Compound; Symmetry; Theory; Result
Ce₃PuO₈; Cmmm; r2SCAN+U; saturation magnetisation μ_0M_s 0.29 T
ordered Cs₀.₅Rb₀.₅OsO₄; C2/m; r2SCAN+rVV10; saturation magnetisation μ_0M_s 0.079 T
Rb₂KAmCl₆; R3̄m; r2SCAN+rVV10; saturation magnetisation μ_0M_s 0.19 T
RbAg₂IrBr₈; P1̄; r2SCAN+rVV10; "saturation magnetisation μ_0M_s 0.012 T; DOS spin polarization at EF -14 %"
Rb₂MnAlSe₄; Fddd; r2SCAN+rVV10; "saturation magnetisation μ_0M_s 0.19 T; DOS spin polarization at EF 100 %"
BaCrPuN₄; P1̄; r2SCAN; saturation magnetisation μ_0M_s 0.41 T
Fe₂Pd₉Au; P4/mmm; r2SCAN; "saturation magnetisation μ_0M_s 0.64 T; DOS spin polarization at EF -54 %"
tetragonal LiYbF₄; -; r2SCAN; saturation magnetisation μ_0M_s 0.17 T
La₂Y₂Ag; I4/mmm; r2SCAN; "saturation magnetisation μ_0M_s 0.094 T; DOS spin polarization at EF 28 %"
Ti₃Mn₂Co; P4/mmm; r2SCAN; "saturation magnetisation μ_0M_s 0.089 T; DOS spin polarization at EF -73 %"
Tl₂PaBr₄F₂; C2/m; r2SCAN+rVV10; saturation magnetisation μ_0M_s 0.045 T
Ba₂InSi; Amm2; r2SCAN; "saturation magnetisation μ_0M_s 0.043 T; DOS spin polarization at EF -38 %"
CeB12H12; P31c; r2SCAN; saturation magnetisation μ_0M_s 0.096 T
CrFeP2; Pmn21; r2SCAN; "saturation magnetisation μ_0M_s 0.75 T; DOS spin polarization at EF -40 %"
LaHf2Fe9; R-3m; r2SCAN; "saturation magnetisation μ_0M_s 1.22 T; DOS spin polarization at EF -46 %"
K₄LiCe₃S₈; R3̄m; r2SCAN+rVV10; "saturation magnetisation μ_0M_s 0.028 T; DOS spin polarization at EF 100 %"
AcMo(PO₄)₂; P3̄; r2SCAN+U; saturation magnetisation μ_0M_s 0.22 T
Y₃Zn₄In₂; C2/m; r2SCAN; "saturation magnetisation μ_0M_s 0.033 T; DOS spin polarization at EF 14 %"
Na3Mn2NpS6; C2/m; r2SCAN; "saturation magnetisation μ_0M_s 0.57 T; DOS spin polarization at EF 100 %"
TaSe2; P-1; r2SCAN+rVV10; "saturation magnetisation μ_0M_s 0.011 T; DOS spin polarization at EF 29 %"
V5Fe6Ga; Immm; r2SCAN; "saturation magnetisation μ_0M_s 0.47 T; DOS spin polarization at EF -13 %"
ordered Na₁.₅Li₀.₅US₃; C2/m; r2SCAN; "saturation magnetisation μ_0M_s 0.17 T; DOS spin polarization at EF 100 %"
Ba3Ir; P63/mcm; r2SCAN+rVV10; "saturation magnetisation μ_0M_s 0.016 T; DOS spin polarization at EF -2 %"
Ti₅Co₆In; Cmmm; r2SCAN; "saturation magnetisation μ_0M_s 0.36 T; DOS spin polarization at EF 96 %"